First-principles data

Within DFT-r2SCAN, Li<sub>2</sub>BaSiO<sub>4</sub> (P6<sub>3</sub>cm, No. 185) is found to have a maximum Pockels coefficient r<sub>max</sub> of 1.30 pm/V, a largest product of the cubed refractive index and the Pockels coefficient of 6.49 pm/V and a maximum n³r/ε with ε along the applied field of 0.65 pm/V.
Cu<sub>2</sub>ZnSiSeS<sub>3</sub> (Cm, No. 8) was studied in DFT-r2SCAN, where its maximum Pockels coefficient r<sub>max</sub> equals 1.27 pm/V, its largest product of the cubed refractive index and the Pockels coefficient equals 25.0 pm/V and its maximum n³r/ε with ε along the applied field equals 2.63 pm/V.
Within DFT-r2SCAN, ZnBe<sub>3</sub>O<sub>4</sub> (I-42m, No. 121) is found to have a maximum Pockels coefficient r<sub>max</sub> of 1.01 pm/V, a largest product of the cubed refractive index and the Pockels coefficient of 5.93 pm/V and a maximum n³r/ε with ε along the applied field of 0.74 pm/V.
Within r2SCAN and r2SCAN+rVV10, Sr<sub>3</sub>As<sub>4</sub> (Fdd2, No. 43) is found to have a maximum Pockels coefficient r<sub>max</sub> of 4.06 pm/V, a largest product of the cubed refractive index and the Pockels coefficient of 120 pm/V and a maximum n³r/ε with ε along the applied field of 7.57 pm/V.